First-principles data

compound	space group	case	theory	remark	result
monoclinic ZrO2	P21/c	Ge on Zr's site next to Ge on Zr's site, in its lowest form at each charge	r2SCAN meta-GGA	not checked against measurements	relaxation volume (charge -2, Fermi level at the valence band top) 6.6 Å³; relaxation volume (charge -2, Fermi level at the conduction band bottom) 6.3 Å³; slope of the formation energy with tensile biaxial strain in the (001) plane (charge -2, Fermi level at the valence band top) 45 meV/%; slope of the formation energy with tensile strain under uniaxial stress along [100] (charge -2, Fermi level at the valence band top) -80 meV/%
tetragonal BaTiO3	-	barium-site palladium (PdBa)	DD-RSH-CAM	the perfect host is probably unstable at 0 K; less sure for a partly filled d or f shell	transition level above valence band (+2/+1) 0.58 eV; transition level below conduction band (+2/+1) 3.74 eV; transition level above valence band (+1/0) 1.36 eV; transition level below conduction band (+1/0) 2.96 eV; transition level above valence band (0/-1) 3.10 eV; transition level below conduction band (0/-1) 1.21 eV
shorted capacitor of wurtzite Al0.67Sc0.33N (0001) on Al(111) and under Ru(0001)	-	8 cation planes thick, ordered alloy with zigzag chains of the rarer cation, fcc Al and hcp Ru strained to fit the film, abrupt single-domain model, polarized toward the top interface, planes counted from the interface that the polarization points away from	r2SCAN+rVV10	not checked against measurements; an electrode reconstructed	density of states at the Fermi level in cation plane 1 0.026 per eV per cation; density of states at the Fermi level in cation plane 2 0.0030 per eV per cation; density of states at the Fermi level in cation plane 3 0.00043 per eV per cation; density of states at the Fermi level in cation plane 4 9.7e-05 per eV per cation; density of states at the Fermi level in cation plane 5 0.00034 per eV per cation; density of states at the Fermi level in cation plane 6 0.0013 per eV per cation
hydrogen interstitial near the interface between monoclinic ZrO2(001) and amorphous SiO2	-	0.1 Å into the amorphous SiO2 from interface 1, bonded to 1 O at charge +1, bonded to 1 Si + 1 Zr at charge -1, Fermi level at the VBM of monoclinic ZrO2, against H2 molecules	HSE06 hybrid DFT	one site in one model; not checked against measurements	formation energy (charge +1) -3.67 eV; formation energy (charge -1) 5.26 eV
Si–Si bond cleavage in the silicon cluster model SiH(OH)2-SiH3 by HF2⁻ in the presence of NH4⁺ in aqueous solution	-	explicit solvation by 3 extra waters, 1 molar etchant in preassociated form, associative channel	r2SCAN-D4/SMD//B3LYP-D4	this method missed its lab check; the change with temperature is unreliable	log10 of the Eyring rate per bond in s⁻¹ (80 °C, 1 mol/L of preassociated etchant) 3.1
Ga7AlAs8	F-43m	Te on As's site, an ordered alloy, on the 16e site with 4 Ga neighbours at a mean 2.46 Å, in the growth that favours it most, with chemical potentials relative to the elements of -0.89 eV for Te and -0.9 eV for As	r2SCAN with HSE06 band edges + a hydrogenic model with r2SCAN's band mass	not checked against measurements	formation energy with Fermi level at valence band top (charge 0) 1.19 eV
surface reaction H2O2(ads) → 2 OH(ads) on Rh(111) with CO preadsorbed at a coverage of 9.9 nm⁻²	-	slab cell with a surface area of 1.01 nm²	optB88-vdW//rev-vdW-DF2	the same calculation in rev-vdW-DF2 missed its lab check on clean surfaces' barriers; the clean surface's value is doubtful	energy of the transition state less that on the clean surface, both relative to the gas 0.03 eV
amorphous Si2N2O surface with 1.7 NH2/nm², 3.4 OH/nm² and 3.4 NH/nm²	-	etch step (*NH)(*O)Si(OH)2 + H2O(g) → (*O)Si(OH)3 + *NH2 (H2O breaking the Si-N back bond; once the site has reacted with 1 H2O), initial coordination shell of the reacting Si: 3 O at 1.62, 1.63 and 1.66 Å plus 1 N at 1.71 Å, scissile bond 1.71 Å, supercell area 1.18 nm²	r2SCAN+rVV10	its edge-sharing tetrahedra may be unusually reactive; one patch of a glass that a learned potential made; one site of one small amorphous model; the surface is metastable, as it has a lower form	zero-point correction to the reaction energy (from the separated reactants to the product) 0.15 eV
B3 AlSb	-	antimony-site nitrogen (NSb), defect charge -1, spin moment 1 μB, 1×10²⁰ defects per cm³, phonon-electron scattering not included	r2SCAN + T-matrix and Boltzmann transport	this method missed its lab check on dopants that give free carriers; leaves out scattering by the defect's spin or reorientation	lattice thermal conductivity at 300 K (with only the defect's mass change) 32.1 W/(m K)
Si4O5N2 in the amorphous state	-	reaction Si-N + HBr → Si-Br + H-N of one molecule with one Si-N bond, for one typical Si–N bond of length 1.73 Å, Si bound to 3 O and 1 N, departing N bound to 3 Si, Si–N–Si angles of 111° and 117° to this bond	rev-vdW-DF2 on r2SCAN+rVV10 geometries	the same calculation in r2SCAN+rVV10 missed its lab check on reaction energies; a learned potential made the glass; the attacked bond doesn't fully break	reaction energy (from the free gas and the empty glass, negative if favourable) 1.87 eV
Ca-doped Sr4Ti3O10 (Ruddlesden-Popper phase, 1 Sr replaced per 2 formula units)	-	stress-free, space group P1, the ideal Ruddlesden-Popper cell's axes a ≤ b, single domain at 0 K and fixed strain	DFT-LDA	the same calculation in r2SCAN+rVV10 missed its lab check; the cell is polar, so this may be a frozen ferroelectric's response	lowest principal static permittivity 37.2; middle principal static permittivity 125; highest principal static permittivity 169
HOCl oxidation of the Si–H bond of the Si model cluster SiH(SiH3)2–H in water	-	+3 explicit H2O, 1 M etchant, 1-step oxidation	LC-ωPBE-D3(BJ)/SMD//B3LYP-D4	this method missed its lab check	Gibbs energy of the transition state relative to the separated reactants (Si-O forms, H-O forms, Si-H breaks, O-Cl breaks and H transfer, 25 °C) 161.8 kJ/mol
RuCl2(CO)3* dissociation to RuCl(CO)3* + Cl* on Zn/Ru(0001) with 15.7 Zn atoms/nm²	-	slab cell with a surface area of 1.02 nm²	harmonic transition-state theory on r2SCAN+rVV10//rev-vdW-DF2	the same calculation in rev-vdW-DF2 missed its lab check on clean surfaces' barriers; it may split as it lands; may be too fast, as any rise to the separated fragments isn't counted	log10 of the forward rate constant in s⁻¹ (200 °C) 12.9; log10 of the forward rate constant in s⁻¹ (300 °C) 12.9; log10 of the forward rate constant in s⁻¹ (400 °C) 13.0
an O vacancy near the interface of amorphous Al2O3 on monolayer WSe2	-	4.8 Å into the amorphous Al2O3 from interface 1, at a site bonded to 3 Al	HSE06+D3(BJ)	one site in one model; one charge is only metastable; includes a wider rearrangement of the stack; a lower structure may be missing; this method missed its lab check; includes rebonding	mass-weighted displacement ΔQ between the charge states (+2/+1) 13.6 amu^½ Å
atomic O on acac-precovered Mo(321) (1.8 acac/nm²)	-	1.67 nm² cell, acac: acetylacetonate	RPBE//rev-vdW-DF2	the same calculation in rev-vdW-DF2 missed its lab check on clean surfaces; the layer has a lower arrangement that the search missed	formation energy (against H2O(g) and H2(g)) -1.54 eV
Ga2O3 in the amorphous state	-	Ga atom (bonded to 4 O; 3.26 Å from the defect) at interstitial H (charge -1; as H on metal; nearest metals Ga at 1.6 Å, Ga at 2.5 Å, Ga at 3.0 Å, Ga at 3.2 Å and Ga at 3.3 Å)	r2SCAN meta-GGA	such values missed their lab check; a learned potential made the glass; usually not the lowest form at this charge; includes a lasting rearrangement of the glass	quadrupole coupling C_Q of ⁷¹Ga 5.7 MHz; field-gradient asymmetry η 0.52
(0001) surface of β-Si3N4 covered by 6.0 NH2 and 6.0 NH per nm²	-	reaction N-H* + MnCp2 → N-Mn(C5H5)* + CpH (first ligand exchange), in-plane supercell area 1.50 nm²	rev-vdW-DF2//r2SCAN+rVV10	r2SCAN+rVV10 missed its lab check on barriers	activation barrier (from the adsorbed state) 1.18 eV; transition-state energy (relative to the separated reactants) 0.50 eV; reverse barrier (from the adsorbed products) 0.34 eV; overall barrier (largest rise from any state to a later one, desorption included) 1.18 eV
gaseous PO2	-	name: phosphorus dioxide	G0W0@ωB97X-D3(BJ)//ωB97X-D3(BJ)	not checked against measurements	binding energy of occupied level 7 (counted from the highest, with levels of like energy grouped) 16.2 eV; binding energy of occupied level 8 (counted from the highest, with levels of like energy grouped) 18.1 eV; binding energy of occupied level 9 (counted from the highest, with levels of like energy grouped) 19.0 eV; binding energy of occupied level 10 (counted from the highest, with levels of like energy grouped) 31.1 eV; binding energy of occupied level 11 (counted from the highest, with levels of like energy grouped) 31.8 eV; binding energy of occupied level 12 (counted from the highest, with levels of like energy grouped) 32.4 eV
a-InGaZnO (In:Ga:Zn = 2:1:2)	-	O atom (neighbours Zn at 2.01 Å (which has 4 O), In at 2.10 Å (4 O), In at 2.23 Å (5 O), In at 2.28 Å (6 O)), defect-free, melt-quenched sample 6, broadened by 1 eV, energy scale aligned to the experimental peak of ZnO	r2SCAN with a full core hole	not checked against measurements; a learned potential made the glass	peak cross-section of the O K-edge absorption (1st of 3 peaks) 1.08 Mb; peak cross-section of the O K-edge absorption (2nd of 3 peaks) 0.76 Mb; peak cross-section of the O K-edge absorption (3rd of 3 peaks) 0.50 Mb
cubic ZnTe	-	zinc-site antimony (SbZn), overall spin moment 0 μB when the defect charge is +1, 1 μB when it is 0	r2SCAN meta-GGA	this method missed its lab check	transition level above valence band (+1/0) 1.09 eV; transition level below conduction band (+1/0) 0.71 eV
diamond-cubic Ge	Fd-3m	vacancy-boron pair (VGe–BGe), overall spin moment 0 μB when the defect charge is -1, 1 μB when it is -2	DD-r2SCAN	the spin is unsure; the pair isn't bound at some charges; depends on the cell's size; such values missed their lab check	relaxation energy (charge -1, from the geometry of charge -2) 0.03 eV; Huang Rhys factor (charge -1, from the geometry of charge -2) 3.1; effective phonon energy (charge -1, along the -1/-2 configuration coordinate) 10 meV; relaxation energy (charge -2, from the geometry of charge -1) 0.04 eV; Huang Rhys factor (charge -2, from the geometry of charge -1) 4.1; effective phonon energy (charge -2, along the -1/-2 configuration coordinate) 11 meV
the gas-phase protolysis TiF4 + HBr → TiBrF3 + HF	-	-	PBE0-D3(BJ)//ωB97X-D3(BJ)	the same calculation in ωB97M-V missed its lab check on transition metals' reaction enthalpies	reaction enthalpy at 298 K 25.3 kJ/mol
reaction Cu(CH3)* → Cu* + CH3* on Al/Cu-terminated θ-CuAl2(101)	-	-	r2SCAN+rVV10//rev-vdW-DF2	this method puts whole depositions too far uphill	reaction energy (each species adsorbed separately) -0.24 eV
theta-Al2O3	C2/m	vacancy of O, on the O site with 3 Al neighbours at a mean 1.79 Å, net spin 0 μB at charge 0 and 1 μB at charge -1	r2SCAN meta-GGA	one charge would lose its carrier to a band; from an extrapolated curve; such barriers missed their lab check, and real ones can be far lower	Marcus capture barrier (electron capture at charge 0) 0.32 eV
the reaction IrCl(CO)3* → Ir(CO)3* + Cl* on Ir(111) precovered with 5.8 CH3 per nm²	-	1.03 nm² cell	RPBE//rev-vdW-DF2	no saddle, as the path falls straight to the products	energy of the proposed path's top relative to the gas-phase reactant 0.45 eV
scission of surface-bound Al(CH3)ClF into surface-bound AlClF and CH3 on the Al/Ru termination of RuAl(110)	-	-	optB88-vdW//rev-vdW-DF2	the same calculation in rev-vdW-DF2 missed its lab check	activation barrier from the adsorbed reactant 0.27 eV; energy of the transition state relative to the gas-phase reactant -1.69 eV
P replacing N at the 180° (21-30) DW in wurtzite-phase GaN	-	IDB* model, kink interval 2½ cells, step mechanism: kink motion, charge: 0, wall area per defect: 87 Å²	r2SCAN+rVV10	not checked against measurements	binding energy to the wall (positive if they attract) 0.033 eV; size of its energy difference between the two domains 0.000 eV
gas-phase protonolysis TS for Rh(CH3O)F5 + CH3OH → Rh(CH3O)2F4 + HF	-	quartet (S = 3/2) route	ωB97X-D3(BJ)	-	H-F distance (forming bond) 0.94 Å; H-F Mayer bond order (forming bond) 0.91
gaseous GaMe2(hmds)	-	name: (bis(trimethylsilyl)amido)dimethylgallium	G0W0@ωB97X-D3(BJ)//ωB97X-D3(BJ)	not checked against measurements	binding energy of occupied level 14 (counted from the highest, with levels of like energy grouped) 16.2 eV; binding energy of occupied level 15 (counted from the highest, with levels of like energy grouped) 21.8 eV; binding energy of occupied level 16 (counted from the highest, with levels of like energy grouped) 21.9 eV; binding energy of occupied level 17 (counted from the highest, with levels of like energy grouped) 21.9 eV; binding energy of occupied level 18 (counted from the highest, with levels of like energy grouped) 22.4 eV; binding energy of occupied level 19 (counted from the highest, with levels of like energy grouped) 22.8 eV
first transition state in the aqueous cleavage of the B-N bond of B(NH2)2-NHB(NH2)2 (a cluster model of boron nitride) by HF with H3O⁺	-	3 further explicit waters, etchant at 1 mol/L, its parts already together, associative path; at this point: B-F forms	B3LYP-D4/C-PCM	-	B-N distance (bond to the leaving group) 1.456 Å; magnitude of the imaginary frequency 223 cm-1; B-F distance (forming bond) 1.980 Å; angle between the forming bond and the bond to the leaving group 101 degrees
HfF4(-111) surface	-	reaction HfCl* + F* + SiCl4(g) → HfCl2* + SiFCl3(g) at a top Hf atom (originally bonded to 6 F), 1.78 nm² slab cell	RPBE//r2SCAN+rVV10	not checked against measurements	reaction energy of the ligand's uptake -0.13 eV
amorphous Ga-Zn oxide (Ga:Zn = 2:1)	-	Ga atom (bonded to 4 O; 3.42 Å from the defect) at an O vacancy (charge +2; the missing O was bonded to 2 Ga and 1 Zn; nearest metals Ga at 2.3 Å, Zn at 2.3 Å, Ga at 2.4 Å, Ga at 3.1 Å and Ga at 3.4 Å)	r2SCAN meta-GGA	not checked against measurements; a learned potential made the glass; without the cell's charged background, about 0.2 eV higher per unit of positive charge; with the core hole its sign may differ	initial-state Ga 1s binding-energy shift (relative to its element's mean in the defect-free film) 0.24 eV; initial-state Ga 1s binding-energy shift (relative to the same atom without the defect) 0.10 eV